ZrO2 (Pca2₁) doped with Ce at 6.25% of the cation sublattice ((111) epitaxial film, biaxial strain of -1%, alloy modelled by one Zr30Ce2O64 SQS, spatially uniform switching via a tetragonal structure) was studied in r2SCAN+rVV10 (remark: this method missed its lab check; real films switch at far lower fields), where its intrinsic coercive field for forward switching, from the steepest slope of the energy path equals 8.0 MV/cm and its ideal coercive field from the steepest point of the switching energy profile, backward equals 8.4 MV/cm.
wurtzite-type ZnO with magnesium substituted on 33.3% of the cation sites ((0001) layer under equibiaxial strain of +3%, one Zn32Mg16O48 special quasi-random cell, domain-wall-free polarity inversion through the h-BN-like layered structure) was studied in DFT-LDA (remark: the same calculation in r2SCAN+rVV10 missed its lab check; real films switch at far lower fields), where its intrinsic coercive field for forward switching, from the steepest slope of the energy path equals 9.8 MV/cm and its ideal coercive field from the steepest point of the switching energy profile, backward equals 9.7 MV/cm.